According to PBE+D3(BJ), a freestanding sheet of ordered HfTe1.5S1.5 (Pm, no. 6) (3 layers) (remark: doubtful) has an energy of cleavage of 0.5 J/m². According to optB88-vdW, a sheet of In2GaSe4 (P3m1) (2 layers) (remark: doubtful) has an energy of cleavage of 0.3 J/m².